Computed values

Within r2SCAN+rVV10 with HSE06 band edges, F-43m TbNiSb(100) on Fd-3m Si(100), fit 2 (remark: 4f levels left out) is found to have a valence offset (film less substrate) of 0.373 eV and a conduction offset (film less substrate) of -0.295 eV.